DFT results

With rev-vdW-DF2, we obtain for manganese cluster (n = 5) on a monolayer MoTe2 support (lowest-energy isomer identified, without surface reaction) (remark: the same calculation in r2SCAN+rVV10 missed its lab check; rests on an intact structure that is metastable against reacting with the surface; the program warned about an electronic state; a cluster changed between flat and heaped in this method; its magnetic state differs between methods; the flat form isn't level) an average energy per atom needed to remove all atoms of the cluster from the surface to vacuum as free atoms of 1.85 eV.

Calculations on a supported Sn4 cluster on low-cristobalite SiO2(101) covered with OSiMe3 at 2.4 groups/nm² and OH at 2.4 groups/nm² (lowest-energy isomer identified, without surface reaction) with r²SCAN+rVV10 (remark: this method missed its lab check; may include a change of the surface itself) yield an average energy per atom needed to remove all atoms of the cluster from the surface to vacuum as free atoms of 2.41 eV and an E_2 + E_2 − E_N (adsorbed clusters, N the total number of atoms) of 3.36 eV.

With GGA-PBEsol, we obtain for Nb4 cluster adsorbed on the bare (100) surface of distorted cubic TaN (lowest-energy isomer identified, without surface reaction) (remark: the same calculation in r2SCAN+rVV10 missed its lab check; rests on an intact structure that is metastable against reacting with the surface; the program warned about an electronic state; a soft, vacancy-free slab, unlike the real crystal) an average energy per atom needed to remove all atoms of the cluster from the surface to vacuum as free atoms of 6.59 eV.

With HSE06+D3(BJ)//r²SCAN+rVV10, we obtain for a 2-atom iron cluster supported on β-Si3N4(10-10) bearing 4.5 NH2 and 4.5 NH per square nanometre (lowest-energy isomer identified, without surface reaction) (remark: the same calculation in r2SCAN+rVV10 missed its lab check; the program warned about an electronic state; the flat form isn't level) an average energy per atom needed to remove all atoms of the cluster from the surface to vacuum as free atoms of 1.14 eV.